{"compound": "c-boron nitride", "system": "Cu(i), in the q = -1 charge state", "method": "HSE06", "remark": "from a small supercell, whose images affect the defect strongly", "nearest-neighbor Cu–B distance [angstrom]": 1.72, "Cu–B stretching force constant for the nearest B atom [eV/Å²]": 23.8, "nearest-neighbor Cu–N distance [angstrom]": 1.76, "Cu–N stretching force constant for the nearest N atom [eV/Å²]": 25.3, "d(Cu–N) for the 2nd–3rd nearest N atoms [angstrom]": 1.81, "k_stretch(Cu–N) for the 2nd–3rd closest N atoms to Cu [eV/Å²]": 17.8}
{"compound": "zinc-blende BP", "space_group": "F-43m", "system": "interstitial Cu, charge +1", "method": "HSE06", "Cu–B distance to the 4 nearest B neighbors [angstrom]": 2.05, "stretching force constant between copper and each of its 4 nearest boron atoms [eV/Å²]": 6.7, "Cu–P distance to the 6 nearest P neighbors [angstrom]": 2.35, "stretching force constant between copper and each of its 6 nearest phosphorus atoms [eV/Å²]": 4.4}